First-principles data

rhombohedral Ga4CdAs4S [R3m] by SCAN -> calculated band gap 0.63 eV
tetragonal In5P2As2Sb [I-4m2] by DFT-LDA -> volume 27.6 Å³ per atom
trigonal Al3Pt [P-3m1] by vdW-DF-cx -> calculated band gap 0.00 eV
monoclinic Ni3Ti2 [C2/m] by MACE-MPA-0 (machine-learned potential) -> bulk modulus 141 GPa